DFT results

- BaRhCu2 in R3m, (11-20) surface, 4.3 Å film: DFT-HSE06 (remark: doubtful: it includes the strain energy of another functional's geometry) surface energy 0.87 J/m2
- intermetallic ZrTi4Co(101) surface in P4/mmm, tetragonal, thickness t = 11.4 Å: EAM (force field) surface energy 1.68 J/m2
- intermetallic SrPtZn(11-20) surface in P-6m2, hexagonal, thickness t = 8.6 Å: DFT-r2SCAN surface energy 0.93 J/m2
- Sr2Au3Ga6 in P-62m, (10-10) surface, 13.6 Å film: DFT-HSE06 (remark: doubtful: it includes the strain energy of another functional's geometry) surface energy 0.82 J/m2